Formula & Symmetry & Case & Theory & Remark & Result \\
\hline
GdS₂ (gadolinium disulfide) & P2₁/c & temp. 300 K & r²SCAN & - & phonon thermal conductivity 2.8 W/mK; isotopically pure κph 2.9 W/mK; κ_lat (grain size 100 nm) 2.1 W/mK; thermal diffusivity of the lattice 1.5 mm²/s; constant-volume volumetric heat capacity ρc_v 1.84 MJ/(m³ K); anharmonic phonon linewidth as a percentage of phonon frequency (weighted by heat capacity) 1.9 \\
MnGaAlSe₄ & I4̄ & temp. 600 K & r²SCAN+rVV10 & - & κ_lat (a axis) 2.6 W/mK; lattice thermal conductivity along the b axis 2.6 W/mK; lattice thermal conductivity along the c axis 3.5 W/mK \\
Ca₃SbBO₃ & P6₃/mmc & temp. 300 K & r²SCAN & - & intragrain lattice thermal conductivity along a for a grain size of 100 nm 2.1 W/mK; intragrain lattice thermal conductivity along b for a grain size of 100 nm 2.1 W/mK; c-axis lattice thermal conductivity of a single 100 nm grain 1.8 W/mK \\
NaLiSi2O5·2H2O & C2/c & - & r²SCAN & - & √⟨u_a²⟩ of Na at 298 K 0.138 Å; rms displacement of Na along the b axis at 298 K 0.129 Å; root-mean-square displacement of sodium along the c axis at 298 K 0.126 Å; √⟨u_a²⟩ of Li at 298 K 0.103 Å; rms displacement of Li along the b axis at 298 K 0.123 Å; root-mean-square displacement of lithium along the c axis at 298 K 0.101 Å \\
C₆H₅O₃PSn (tin(II) phenylphosphonate) & Cc & - & r²SCAN+rVV10 and r²SCAN & - & electron polaron coupling constant α 3.57; electron polaron binding energy Ep 158 meV; conduction-band polaron mass 6.1 m_e; average LO phonon energy 42 meV \\
BaZnGeSe₄ & Ama2 & temp. 300 K & r²SCAN+rVV10 & - & 50% quantile of the κL-weighted phonon frequency distribution for a 100 nm grain size 38 cm-1; 90% quantile of the κL-weighted phonon frequency distribution for a 100 nm grain size 108 cm-1 \\
half-Heusler LiGaSi & - & n-type carriers & r²SCAN+SOC & The undoped crystal's own electrons and holes change the coefficient by 10 μV/K or more up to 10¹⁹ per cm³ at 600 K and up to 10²⁰ at 900 K, and the second set's often at heavier doping and lower temperature too. Those values, of which some even have their sign reversed, hang on the gap, and on giving electrons and holes the same relaxation time. r2SCAN usually makes a gap too narrow. HSE06 gives these bands a gap of 0.54 eV & maximum power factor per unit relaxation time (PF/τ) at room temperature 13 ×10¹⁰ W/(m K² s); maximum power factor per unit relaxation time (PF/τ) at 600 K 47 ×10¹⁰ W/(m K² s); maximum power factor per unit relaxation time (PF/τ) at 900 K 110 ×10¹⁰ W/(m K² s) \\
Cr₂ZrO₈ & P3̄m1 & - & r²SCAN+rVV10 and r²SCAN & - & average LO phonon energy 69 meV \\
Li2ZnGeS4 & Pc & - & r²SCAN & signs depend on the cell's orientation & r11^el 2.13 pm/V; r21^el -1.01 pm/V; r62^el -1.01 pm/V; r53^el -0.82 pm/V; r31^el -0.85 pm/V; r13^el 0.11 pm/V \\
Hg3CdSe4 & Pmn21 & - & r²SCAN+rVV10 & - & mean vibrational frequency 106 cm-1; Debye temperature from the mean lattice vibrational frequency 204 K; largest frequency gap in the phonon band structure 33 cm-1; zero-point energy 19.8 meV per atom; isochoric specific heat capacity (298 K) 0.188 J g⁻¹ K⁻¹ \\
perovskite SrBiO₃ & - & - & r²SCAN & - & hole effective mass in the Fröhlich model 1.4 m_e; electron effective mass in the Fröhlich model 0.40 m_e \\
Ba5CrN5 & C2/m & at 300 K & r²SCAN+rVV10 & - & κ_lat (a axis) 3.6 W/mK; lattice thermal conductivity along the b axis 3.3 W/mK; lattice thermal conductivity along the c axis 1.4 W/mK \\
SrCaTeSe & R3m & - & r²SCAN+rVV10 & - & phonon contribution to the Helmholtz free energy (T = 50 K) 22 meV per atom; phonon contribution to the Helmholtz free energy (T = 100 K) 17 meV per atom; phonon contribution to the Helmholtz free energy (T = 200 K) -8 meV per atom; phonon contribution to the Helmholtz free energy (T = 298 K) -44 meV per atom; phonon contribution to the Helmholtz free energy (T = 600 K) -199 meV per atom; phonon contribution to the Helmholtz free energy (T = 1000 K) -465 meV per atom \\
Mg₆CdZnO₈ & P4/mmm & temp. 300 K & r²SCAN & - & 50% quantile of the κL-weighted phonon frequency distribution for a 100 nm grain size 148 cm-1; 90% quantile of the κL-weighted phonon frequency distribution for a 100 nm grain size 355 cm-1 \\
Cu₃PSe₄ (copper selenophosphate) & Pmn2₁ & n-type carriers & r²SCAN+SOC & The undoped crystal's own electrons and holes change the coefficient by 10 μV/K or more up to 10¹⁸ per cm³ at 600 K and up to 10¹⁹ at 900 K, and the second set's often at heavier doping and lower temperature too. Those values hang on the gap, and on giving electrons and holes the same relaxation time. r2SCAN usually makes a gap too narrow. HSE06 gives these bands a gap of 1.02 eV & thermopower S with 1e+18 carriers/cm³ at room temperature -244 uV/K; thermopower S with 1e+19 carriers/cm³ at room temperature -151 uV/K; thermopower S with 1e+20 carriers/cm³ at room temperature -98 uV/K; thermopower S with 1e+21 carriers/cm³ at room temperature -50 uV/K \\
Ca3Ni7Zn2 & R-3m & - & r²SCAN & - & bulk resistivity at room temperature 35.0 μΩ·cm \\
La₃MnAlSe₇ & P6₃ & - & r²SCAN+rVV10 & - & average phonon frequency of the La atoms 102 cm-1; average phonon frequency of the Mn atoms 134 cm-1; average phonon frequency of the Al atoms 320 cm-1; average phonon frequency of the Se atoms 136 cm-1 \\
ZnCrTeO6 & P-31c & - & r²SCAN & - & theoretical bandgap 0.45 eV \\
Ag₂ZnSiTe₄ & I4̄ & - & r²SCAN & - & ordinary refractive index 3.047; nc 3.039 \\
NiRhAs & P4/nmm & - & r²SCAN & - & percent expansion of the a axis for 1% volume expansion 0.40; percent change in lattice parameter c per 1% change in volume 0.20 \\
CaMg₆ZnO₈ & P4/mmm & - & r²SCAN & without LO-TO splitting & maximum zone-center phonon frequency (no LO-TO splitting) 643 cm-1 \\
Mg₂Ga₂Se₅ & P3̄m1 & - & r²SCAN+rVV10 & - & average phonon frequency of the Mg atoms 226 cm-1; average phonon frequency of the Ga atoms 174 cm-1; average phonon frequency of the Se atoms 144 cm-1 \\
ZnBeO2 & I-42d & - & r²SCAN & - & ordinary refractive index 1.896; nc 1.877 \\
GaN (gallium mononitride) & P4₂/mnm & - & r²SCAN & - & average on-site force constant of Ga 303 N/m; average on-site force constant of N 306 N/m \\
Rb₂Au₃Tl & Pmma & n-type carriers & r²SCAN+SOC & The undoped crystal's own electrons and holes change the coefficient by 10 μV/K or more up to 10²⁰ per cm³ at 300 K, up to 10²⁰ at 600 K and up to 10²¹ at 900 K, and the second set's often at heavier doping and lower temperature too. Those values hang on the overlap, and on giving electrons and holes the same relaxation time. r2SCAN can close a real gap. HSE06 gives these bands no gap & thermopower S with 1e+18 carriers/cm³ at 900 K -14 uV/K; thermopower S with 1e+19 carriers/cm³ at 900 K -15 uV/K; thermopower S with 1e+20 carriers/cm³ at 900 K -21 uV/K; thermopower S with 1e+21 carriers/cm³ at 900 K -50 uV/K \\
CdIn₂Se₄ (cadmium indium selenide) & I4̄2m & - & r²SCAN & - & thermal-expansion term (dE_g/dT)_TE at room temperature -0.01 meV/K; lattice expansion contribution to the zero-point renormalization of the band gap -1 meV; implicit (lattice dilation) shift of Eg at room temperature from its static-lattice value -3 meV \\
AgCuCdSnSe4 & I-4 & - & r²SCAN+SOC & The undoped crystal's own electrons and holes change the coefficient by 10 μV/K or more up to 10¹⁹ per cm³ at 300 K, up to 10²⁰ at 600 K and up to 10²⁰ at 900 K, and the second set's often at heavier doping and lower temperature too. Those values, of which some even have their sign reversed, hang on the gap, and on giving electrons and holes the same relaxation time. r2SCAN usually makes a gap too narrow. HSE06 gives these bands a gap of 0.56 eV & intrinsic Seebeck coefficient at room temperature with DOS scattering -35 uV/K; intrinsic Seebeck coefficient at 600 K with DOS scattering -24 uV/K; intrinsic Seebeck coefficient at 900 K with DOS scattering -17 uV/K \\
Cu₂ZnO₄ & I4₁/a & - & r²SCAN & - & average on-site force constant of Cu 385 N/m; average on-site force constant of Zn 129 N/m; average on-site force constant of O 221 N/m \\
HoSF & P4/nmm & at 600 K & r²SCAN & - & intragrain lattice thermal conductivity along a for a grain size of 100 nm 2.3 W/mK; intragrain lattice thermal conductivity along b for a grain size of 100 nm 2.3 W/mK; c-axis lattice thermal conductivity of a single 100 nm grain 1.7 W/mK \\
Pd₃V₂S₈ & P3̄m1 & n-type carriers & r²SCAN+SOC & The undoped crystal's own electrons and holes change the coefficient by 10 μV/K or more up to 10¹⁸ per cm³ at 900 K, and the second set's often at heavier doping and lower temperature too. Those values hang on the gap, and on giving electrons and holes the same relaxation time. r2SCAN usually makes a gap too narrow. HSE06 gives these bands a gap of 1.71 eV & thermopower S with 1e+18 carriers/cm³ at 600 K -647 uV/K; thermopower S with 1e+19 carriers/cm³ at 600 K -450 uV/K; thermopower S with 1e+20 carriers/cm³ at 600 K -256 uV/K; thermopower S with 1e+21 carriers/cm³ at 600 K -88 uV/K \\
Ag₂ZnIn₂S₅ & Cm & - & r²SCAN & - & highest phonon frequency ω_max 354 cm-1; ωLO,max at Γ 354 cm-1; mean vibrational frequency 178 cm-1; Debye temperature from the mean lattice vibrational frequency 342 K; largest frequency gap in the phonon band structure 26 cm-1; zero-point energy 33.2 meV per atom \\
CrSnO(BO₃) & Pnma & temp. 300 K & r²SCAN+U & - & intragrain lattice thermal conductivity along a for a grain size of 100 nm 3.8 W/mK; intragrain lattice thermal conductivity along b for a grain size of 100 nm 6.0 W/mK; c-axis lattice thermal conductivity of a single 100 nm grain 4.1 W/mK \\